DFT results

With rMS-RPBEl, we obtain for MoCrAs2P2 (Cm) (remark: doubtful: it includes the strain energy of another functional's geometry) an energy of mixing from MoCrAs4 and MoCrP4 in the Cm structure of 14.19 meV/atom.